We ran r2SCAN+rVV10 on Ba2GdInSe5 (Cmc21, orthorhombic) and found that its mean on site force constant (Ba) is 68 N/m, its mean on site force constant (Gd) is 118 N/m, its mean on site force constant (In) is 136 N/m and its mean on site force constant (Se) is 88 N/m.
When MnFeTi(PO4)3 (R3c, rhombohedral) is calculated with r2SCAN+U, the mean on site force constant (Mn) is 106 N/m, the mean on site force constant (Fe) is 293 N/m, the mean on site force constant (Ti) is 392 N/m, the mean on site force constant (P) is 988 N/m and the mean on site force constant (O) is 349 N/m.
When Tl4ThTe4 (C2/m, monoclinic) is calculated with r2SCAN+rVV10, the mean on site force constant (Tl) is 27 N/m, the mean on site force constant (Th) is 127 N/m and the mean on site force constant (Te) is 66 N/m.
When SCl2 (P212121, orthorhombic) is calculated with r2SCAN+rVV10, the mean on site force constant (S) is 170 N/m and the mean on site force constant (Cl) is 98 N/m.
We ran r2SCAN+U on SrMn(SeO4)2 (R-3, rhombohedral) and found that its mean on site force constant (Sr) is 49 N/m, its mean on site force constant (Mn) is 127 N/m, its mean on site force constant (Se) is 951 N/m and its mean on site force constant (O) is 258 N/m.
When KErS2 (R-3m, rhombohedral) is calculated with r2SCAN+rVV10, the mean on site force constant (K) is 43 N/m, the mean on site force constant (Er) is 142 N/m and the mean on site force constant (S) is 104 N/m.
When ZnAlON (Pca21, orthorhombic) is calculated with r2SCAN meta-GGA, the mean on site force constant (Zn) is 170 N/m, the mean on site force constant (Al) is 366 N/m, the mean on site force constant (O) is 218 N/m and the mean on site force constant (N) is 343 N/m.
When CrCl2 (Pnnm, orthorhombic) is calculated with r2SCAN+U, the mean on site force constant (Cr) is 134 N/m and the mean on site force constant (Cl) is 83 N/m.